Computed values

r-BN, at 4.5 gigapascals; rev-vdW-DF2; lowest q = 0 optical phonon frequency ν_opt (minus sign if imaginary): 717.2 cm^-1; basal-plane (⊥ c) lattice thermal conductivity at T = 300 K: 524.8 W/(m K); mean phonon thermal conductivity κ_ph at 300 K, excluding phonon-isotope scattering: 418.3 W/(m K); vs experiment: BN (hexagonal, P63/mmc) at ambient pressure: thermal conductivity 585 W/(m K) (in the basal plane, bulk, boron-10 isotopically enriched)
PtNi₂Si₃ [#123]; DFT (PBEsol); lowest q = 0 optical phonon frequency ν_opt (minus sign if imaginary): 34.72 cm^-1
Fe₂NiPd [#65], lattice fixed to that of Fe₂PtPd; PET-OMat-S (machine-learned potential); lowest q = 0 optical phonon frequency ν_opt (minus sign if imaginary): 99.31 cm^-1
zircon ScVO₄; r2SCAN meta-GGA; lowest q = 0 optical phonon frequency ν_opt (minus sign if imaginary): 104.1 cm^-1; average κ_L at 300 K: 4.120 W/(m K); basal-plane (⊥ c) lattice thermal conductivity at T = 300 K: 4.236 W/(m K); c-axis lattice thermal conductivity at 300 K: 3.888 W/(m K); mean phonon thermal conductivity κ_ph at 300 K, excluding phonon-isotope scattering: 4.123 W/(m K)
Mo₂N [#166]; r2SCAN meta-GGA; lowest q = 0 optical phonon frequency ν_opt (minus sign if imaginary): 128.2 cm^-1
laitakarite (Bi₄Se₃), ε_biax = +1% in the (0001) plane; rVV10; lowest q = 0 optical phonon frequency ν_opt (minus sign if imaginary): 25.36 cm^-1
La₃Sn₂Ga [#164]; PET-MAD-S 1.6 (machine-learned potential); lowest q = 0 optical phonon frequency ν_opt (minus sign if imaginary): 45.88 cm^-1
double perovskite Ba₂LuTaO₆; DFT (PBEsol) (remark: doubtful: two programs disagree under PBEsol); lowest q = 0 optical phonon frequency ν_opt (minus sign if imaginary): -71.85 cm^-1
Cs₂CaCd₂Te₄ [#12]; DFT (PBEsol); lowest q = 0 optical phonon frequency ν_opt (minus sign if imaginary): 39.44 cm^-1; orientationally averaged electronic relative permittivity ε_r,∞: 6.210; directionally averaged long-wavelength refractive index: 2.492
NaAlP2Se3S3 [P1]; r2SCAN+D3(BJ); lowest q = 0 optical phonon frequency ν_opt (minus sign if imaginary): 71.86 cm^-1
HfZrGe₂As₂ [#99]; DFT (PBEsol); lowest q = 0 optical phonon frequency ν_opt (minus sign if imaginary): 86.08 cm^-1; phonon contribution to the basal-plane electrical resistivity at 300 K: 13.39 uOhm cm; 300 K lattice-scattering resistivity along c: 74.38 uOhm cm; λ_ep: 0.439; conduction-electron mean free path at 300 K: 9.147 nm
CuAgCoBr₄ [#82], -1.5% uniaxial deformation along [110]; r2SCAN meta-GGA; lowest q = 0 optical phonon frequency ν_opt (minus sign if imaginary): 34.34 cm^-1